First-principles data

When a Si atom (in Cl4Si2; bonded to 3 Cl and Si) of the adsorbed product of the step N-Si(SiCl3)Cl2* + H → N-Si(SiCl3)Cl* + HCl (earlier: Si2Cl6 binds at N-H and loses Cl as HCl; SiCl3 = trichlorosilyl) on β-Si$_{3}$N$_{4}$(0001) surface with 6.0 NH$_{2}$ and 6.0 NH groups per nm² (adsorbate coverage of 0.67 per nm²) is calculated with r2SCAN ΔSCF on r2SCAN+rVV10 geometries (remark: not checked against measurements; the product may have lower forms), the core-level Si 2p3/2 binding-energy shift (relative to Si bonded to 3 Cl and Si in gaseous Si2Cl6) is -2.14 eV, the initial-state part of the Si 2p3/2 shift (relative to Si bonded to 3 Cl and Si in gaseous Si2Cl6) is -1.05 eV and the final-state (screening) part of the Si 2p3/2 shift (relative to Si bonded to 3 Cl and Si in gaseous Si2Cl6) is -1.09 eV.

When the Li–Al complex (LiGa–AlGa) in wurtzite gallium mononitride (spin state with total moment 3 μB for defect charge +1 and 2 μB for defect charge 0) is calculated with HSE (remark: the same atoms are lower as another defect; the spin is unsure; such energies were too low in their lab check), the vertical emission energy if radiative (electron capture at charge +1) is 2.63 eV and the vertical photoionization energy (hole release from charge +1) is 0.58 eV.